Calculated properties

We ran r2SCAN+rVV10 on WSn$_3$O$_6$ in No. 15 and found that its shear modulus is 19.3 GPa, its elastic modulus (E) is 48.7 GPa, its Poisson's ratio is 0.26, its density ρ is 6.50 g/cm^3, its inverse volume compressibility is 31.8 GPa and its elastic anisotropy index Aᵁ is 1.8.